Calculated properties

1. a-InGaZnO4 model prepared by cooling at 3 K/ps, Ga atom (bonded to 4 O; 3.76 Å from the defect) at an O vacancy (charge 0; the missing O was bonded to 1 In and 2 Ga; nearest metals Ga at 1.7 Å, In at 1.9 Å, Ga at 2.4 Å, In at 3.3 Å and Ga at 3.4 Å): LAK on r²SCAN geometries (remark: such values missed their lab check; a learned potential made the glass) C_Q (e²qQ/h) of ⁷¹Ga -19.4 MHz